Simulation summary

an N vacancy with added O near the interface of Si3N4 on the polar faces of Al0.25Ga0.75N (site in Al0.25Ga0.75N, distance to interface 1 = 3.9 Å, Al0.25Ga0.75N(0001) metal face next to Si3N4) was studied in TASK (remark: one site in one model; the same calculation in HSE06 missed its lab check), where its transition level above valence band of Al0.25Ga0.75N (+1/-1) equals 3.61 eV.
an Al vacancy near the interface of SiO2 on the polar faces of Al0.25Ga0.75N (0.6 Å into the Al0.25Ga0.75N from interface 1, the metal face, (0001), of Al0.25Ga0.75N against SiO2, at a site bonded to 3 N + 1 O) was studied in HISS (remark: one site in one model; a metastable level in HSE06; includes a wider rearrangement of the stack; a broken-symmetry spin state; the same calculation in HSE06 missed its lab check), where its transition level above valence band of Al0.25Ga0.75N (+1/0) equals 2.00 eV.